DFT results

substitutional Au on the Cu site in amorphous Cu50Ta50, site average
functional: DFT-r2SCAN
remark: this method missed its lab check; a learned potential made the glass; only 2 sites gave a value; sites were chosen for an easy hop of the host's atom
vacancy-hop activation energy relative to Cu self-diffusion (migration barrier difference minus binding energy): -0.28 eV

Ir on Cu's site in amorphous Cu50Ta50, mean over sites
functional: DFT-r2SCAN
remark: this method missed its lab check; a learned potential made the glass; only 2 sites gave a value; sites were chosen for an easy hop of the host's atom
vacancy-hop activation energy relative to Cu self-diffusion (migration barrier difference minus binding energy): 0.14 eV